DFT results

| Crystal | Symmetry | Case | Theory | Result |
|---|---|---|---|---|
| Sn3S4Se2 | P-3m1 | As substituting for Se, 1 in 8 | PBE+D3(BJ) | lattice constant a 3.708 Å; lattice constant c 17.89 Å; mean distance from the doped site to its 3 nearest neighbours 2.714 Å; change in volume per atom -0.148 % |
| IrPt₇ intermetallic | No. 65 | Ir-site Ag (AgIr), 1 out of 4 | DFT-PBEsol | lattice constant a 5.538 Å; lattice constant b 11.07 Å; lattice constant c 3.909 Å; mean distance from the doped site to its 12 nearest neighbours 2.782 Å; change in volume per atom 0.439 % |
| lead zirconium titanium oxide (Pb₃ZrTi₂O₉) | No. 25 | O-site Cl (ClO) (site 3 of 6), 1 out of 18 | DFT (LDA) | lattice constant a 3.902 Å; lattice constant b 11.63 Å; lattice constant c 4.609 Å; mean distance from the doped site to its nearest neighbour 2.497 Å; change in volume per atom 8.259 % |
| gallium aluminum arsenide (Ga₅Al₃As₈) | No. 156 | - | DFT-r2SCAN | lattice constant a 3.999 Å; lattice constant c 26.35 Å |